- TaMoS2Te2 in P3m1, at 3 GPa: LDA mean density of states in a window of roughly ±0.2 eV centred on EF 0.679 states/eV per atom
- Ti2Ta3NbN6 in P-6m2: r2SCAN mean density of states in a window of roughly ±0.4 eV centred on EF 0.337 states/eV per atom
- Ta3SbO10 in Pm, +1.6% uniaxial strain along [100], other dimensions held: PBEsol (remark: doubtful) electron effective mass m* 1.31 mₑ
- IrPtAu2 in P-6m2: LDA (VWN) mean density of states in a window of roughly ±0.2 eV centred on EF 1.241 states/eV per atom, mean Fermi velocity ⟨vF⟩ 3.088 10⁵ m/s